Calculated properties

Ba3Sr3Sb2N2 (P63/mmc), O on Sb's site, site 2a at 0 0 0 by r2SCAN+rVV10 with HSE06 band edges -> free-to-bound emission linewidth at 300 K (hole capture in charge state 0) 0.34 eV
hafnium silicate (I4_1/amd), point defect W(Si) by HSE06 -> luminescence band width at 300 K for capture of an electron by the defect with charge +2 0.86 eV
rubidium yttrium sulfide RbYS2 (R-3m), point defect v(Rb) by r2SCAN+rVV10 with HSE06 band edges -> luminescence band width at 300 K for capture of an electron by the defect with charge 0 0.40 eV
ordered Cd0.5Zn0.5GeP2 (I-4), point defect v(P) by r2SCAN with HSE06 band edges -> luminescence band width at 300 K for capture of an electron by the defect with charge 0 0.27 eV
tetragonal germanium dioxide, point defect Mn(Ge) by HSE06 -> free-to-bound emission linewidth at 300 K (hole capture in charge state -1) 0.73 eV
HoAsO4 (I41/amd), N on O's site by r2SCAN with HSE06 band edges -> luminescence band width at 300 K for capture of an electron by the defect with charge 0 0.67 eV
InAlN2 (I-42d), N vacancy by r2SCAN with HSE06 band edges (remark: further charges may be stable) -> luminescence band width at 300 K for capture of an electron by the defect with charge +2 0.47 eV
ceria (CeO2), point defect v(O) by r2SCAN with HSE06 band edges (remark: further charges may be stable) -> free-to-bound emission linewidth at 300 K (hole capture in charge state +1) 0.48 eV
Si2SeS3 (Cm), N on Se's site by r2SCAN+rVV10 with HSE06 band edges -> luminescence band width at 300 K for capture of an electron by the defect with charge 0 0.33 eV
aluminum hafnium oxide Al2HfO5 (Cmcm), point defect v(O), Wyckoff position 8f (0, 0.31, 0.56) by r2SCAN with HSE06 band edges (remark: further charges may be stable) -> free-to-bound emission linewidth at 300 K (hole capture in charge state 0) 0.92 eV
indium tantalum chloride In2Ta3Cl9 (C2/m), point defect v(Ta), 8j, frac. coords. 0.13 0.4 0.14 by r2SCAN+rVV10 with HSE06 band edges (remark: further charges may be stable) -> luminescence band width at 300 K for capture of an electron by the defect with charge -1 0.34 eV
ferroelectric orthorhombic zirconia, point defect Ce(Zr) by r2SCAN with HSE06 band edges (remark: further charges may be stable) -> free-to-bound emission linewidth at 300 K (hole capture in charge state -1) 0.64 eV
Sr3GeO5 (P4/ncc), point defect v(O), crystallographic site 4c, frac. coords. [0.25, 0.25, 0.29] by r2SCAN with HSE06 band edges (remark: further charges may be stable) -> free-to-bound emission linewidth at 300 K (hole capture in charge state +1) 0.61 eV
yttrium oxyfluoride (Pnma), point defect Ni(Y) by r2SCAN with HSE06 band edges -> luminescence band width at 300 K for capture of an electron by the defect with charge 0 0.80 eV
Na5Nd4Si4O16F (I-4), Mg on Nd's site by r2SCAN with HSE06 band edges (remark: further charges may be stable) -> luminescence band width at 300 K for capture of an electron by the defect with charge 0 0.80 eV
strontium tellurate (Pbcn), point defect Cl(O), Wyckoff 8d, x = 0.21, y = 0.33, z = 0.13 by r2SCAN with HSE06 band edges (remark: further charges may be stable) -> free-to-bound emission linewidth at 300 K (hole capture in charge state -1) 0.66 eV